- monoclinic HfO2 in P2_1/c, Zr-N pair (Zr(Hf)–N(i)), charge +2, spin 1/2, about C1 symmetry, nucleus: Hf with 7 O at 2.03 to 2.26 Å and 1 N at 2.93 Å, 2.93 Å from the atom with the most spin: r²SCAN on HSE06 geometries (remark: the isotropic part lacks core polarization) Hf-177 isotropic HFCC 22.5 MHz, dipolar ¹⁷⁷Hf hyperfine coupling constant T (A∥ = a_iso + 2T) 1.64 MHz